- LaNa₃Se₃ (R3̄): hybrid DFT (HSE06) computed minimum direct energy gap 3.531 eV, median energy of optical transitions 6.101 eV
- stannite Cu₂S₄SiZn, +1.6% isotropic strain within the (110) plane: hybrid DFT (HSE06) (remark: doubtful: the cell isn't fully relaxed) computed minimum direct energy gap 2.436 eV, strain energy E_s 4.517 meV/atom, average of the two in-plane principal stresses (tension taken as positive) 3.852 GPa; vs experimental value: unstrained Cu2S4SiZn (wurtz-stannite, Pmn21): smallest direct gap 3.39 eV (single crystal, E perpendicular to c, extrapolated to 0 K, piezoreflectance)
- MgZn4S3Te2 (R3m): r2SCAN0 computed minimum direct energy gap 2.263 eV
- InAl5Sb6 (Pm), -1% biaxial strain in the (001) plane: DFT (PBEsol) computed minimum direct energy gap 0.990 eV